Calculated properties

Calculations on an O atom (bonded to 3 In; 3.49 Å from the defect) at an O vacancy holding one H (charge -1; as H on metal; the missing O was bonded to 4 In; nearest metals In at 2.2 Å, In at 2.3 Å, In at 2.5 Å, In at 2.6 Å and Ga at 3.5 Å) in a-In–Ga–Zn–O with cation ratio In:Ga:Zn = 3:1:1 with r²SCAN (remark: not checked against measurements; a learned potential made the glass; it may ionize in a larger cell; metals trap two of the electrons, and in HSE06 such forms are almost never as stable as charge +1; without the cell's charged background, about 0.2 eV higher per unit of positive charge; with the core hole its sign may differ) yield an initial-state O 1s binding energy relative to the average for oxygen in the defect-free film of -0.04 eV and an initial-state contribution to the O 1s binding energy shift, referenced to the same atom with no defect present of 0.02 eV.
Calculations on germanium-site platinum in tetragonal germanium(IV) oxide with DD-RSH-CAM yield a nearest-neighbor Pt-O distance (charge state +1) of 1.90 Å, a Δr(Pt) from the lattice site, q = +1 of 0.01 Å, a nearest-neighbor Pt-O distance (charge state 0) of 1.96 Å and a Δr(Pt) from the lattice site, q = 0 of 0.01 Å.
Calculations on an O atom (bonded to 2 Ga and 1 Zn; 3.00 Å from the defect) at an O vacancy with one H 4.1 Å away (charge -1; as H on metal; the missing O was bonded to 2 Ga and 1 Zn; the metals nearest to the vacant site are Zn at 1.3 Å, Ga at 1.4 Å, Ga at 2.5 Å, Ga at 3.3 Å and Ga at 3.7 Å) in a-Ga-Zn-O (cation ratio Ga:Zn = 2:1) with HSE06 on r2SCAN geometries (remark: such values missed their lab check; a learned potential made the glass; metals trap two of the electrons; includes a lasting rearrangement of the glass) yield a ¹⁷O C_Q of 5.11 MHz.
Calculations on Si–O bond cleavage in SiF$_{3}$-OSi(OH)$_{3}$ (SiO$_{2}$ cluster model) by HO$_{2}$⁻ in aqueous solution with the anion's O–O bond left intact (3 further explicit waters, etchant at 1 mol/L, associative path) with r2SCAN-D4/SMD//B3LYP-D4 (remark: this method missed its lab check; the change with temperature is unreliable) yield a per-bond log10 TST rate (rate in s⁻¹) for 1 M etchant at T = 80 °C of 6.5.